Simulation summary

r²SCAN predicts that scandium tantalate (I41md) has a shear modulus G of 100 GPa and a modulus of elasticity of 259 GPa.

r²SCAN gives a neutral Se vacancy in Al5As3Se3 (Pmm2) (selenium chemical potential at its upper limit) a defect formation energy of 2.7 eV.

r²SCAN predicts that TaCuO3 (R-3c) has a hole self-trapping energy of 0.25 eV and a hole polaron level depth (ε_pol − E_VBM) of 0.64 eV.

HSE06 predicts that Ca2Ge3O8 (C2/m) has a computed Eg (direct) of 5.38 eV and a computed Eg^SOC of 5.06 eV.